HSE06+D3(BJ) gives AcF2I [P-3m1, #164] (uniaxial strain ε = -2.4% along [1-100]) a minimum optical phonon frequency ω_min at the Γ point (imaginary modes negative) of 35.67 cm^-1.
r2SCAN+SOC predicts that Nb2Mo [I4/mmm] has a formation energy from the elements of -0.10 eV/atom.